Calculations on a (0 1 0)-oriented ScPt2In2 surface (Pmmn) with r2SCAN+rVV10 yield a work function of 4.09 eV. With r2SCAN meta-GGA, we obtain for a (11-22)-oriented SrAlSi surface (P-6m2) a work function of 3.51 eV. Calculations on a (10-10)-oriented Sr3Au2 surface (R-3) with r2SCAN meta-GGA yield a work function of 2.68 eV. With r2SCAN meta-GGA, we obtain for the (110) surface of PdSnSe (P213) a work function of 5.10 eV. With r2SCAN meta-GGA, we obtain for the (107) surface of Nb8V (I4/mmm) a work function of 4.27 eV. With r2SCAN meta-GGA, we obtain for a (0001)-oriented Mn2In2Ge surface (P-3m1) a work function of 4.21 eV. With r2SCAN meta-GGA, we obtain for a (3 1 -1)-oriented Sc2Hf2N3 surface (C2/m) a work function of 2.78 eV. Calculations on a (1 1 1)-oriented MnGaAl2 surface (P42/mnm) with r2SCAN meta-GGA yield a work function of 4.30 eV. With r2SCAN meta-GGA, we obtain for a (0 0 1)-oriented CaAg10Zn2 surface (Fmmm) a work function of 4.02 eV. With r2SCAN meta-GGA, we obtain for a (2 1 1)-oriented BaPd2O4 surface (I41/a) a work function of 4.56 eV. Calculations on a (2 0 1)-oriented NaSn3Te4 surface (Cmmm) with r2SCAN+rVV10 yield a work function of 4.65 eV. Calculations on a (1 1 2)-oriented CaIn surface (I4/mmm) with r2SCAN+rVV10 yield a work function of 3.03 eV. With r2SCAN meta-GGA, we obtain for the (20-1) surface of Fe3Al8 (C2/c) a work function of 4.31 eV. Calculations on a (11-22)-oriented Th5CSb3 surface (P63/mcm) with r2SCAN meta-GGA yield a work function of 3.09 eV. Calculations on the (111) surface of VB3 (C2/m) with r2SCAN meta-GGA yield a work function of 4.86 eV. Calculations on a (1 1 1)-oriented La5Pt2 surface (C2/c) with r2SCAN meta-GGA yield a work function of 2.66 eV.